Within DFT (r2SCAN), Nb2CoPt9 (space group P4/mmm) is found to have a D(EF) of 0.35 per eV per atom.